formula	case	functional	remark	result
Cl-Si(100) surface (2×1, 1 Cl on each dimer atom)	etch step (*Si)2(*SiCl)SiCl + CF2(g) → (*Si)2SiCl-CF2-*SiCl (CF2 inserting into the Si-Si dimer bond), lateral cell size: 1.18 nm²	r²SCAN+rVV10	-	outward surface dipole change per cell from before to after the step, with any gas-phase product removed -0.09 e Å
α-cristobalite SiO$_{2}$(101) surface with 4.9 single silanols/nm²	etch step (*CH2)(*O)2SiF + H2O(g) → (*CH2)(*O)SiF(OH) + *OH (H2O breaking the Si-O back bond; CH2 in place of one of the site's O neighbours), lateral cell size: 1.63 nm²	r²SCAN+rVV10	-	out-of-plane dipole change per cell with the reaction products still adsorbed (relative to the surface before reaction, positive outwards) 0.24 e Å
β-Si3N4(0001) with 6.0 OH and 6.0 NH per nm²	etch step (*N)2(*NH)SiF + HF(g) → (*N)(*NH)SiF2 + *NH (HF breaking the Si-N back bond (to *N)), 1.50 nm² cell	r²SCAN+rVV10	the surface is metastable, as it has a lower form	out-of-plane dipole change per cell with the reaction products still adsorbed (relative to the surface before reaction, positive outwards) 0.26 e Å
hydrogen-passivated Si$_{0.5}$Ge$_{0.5}$(100)-2×1 surface with a single H bonded to every dimer atom	etch step (*Ge)(*GeH)(*Si)SiH + H(g) → (*GeH)(*Si)SiH2 + *Ge• (H• breaking the Si-Ge back bond, from the Si side), at a site with one Si that starts bonded to H at 1.49, Si at 2.36, Ge at 2.40 and Ge at 2.45 Å, whose 2.40 Å bond breaks, 1.22 nm² cell	r²SCAN+rVV10	one random arrangement of the alloy	out-of-plane dipole change per cell with the reaction products still adsorbed (relative to the surface before reaction, positive outwards) -0.04 e Å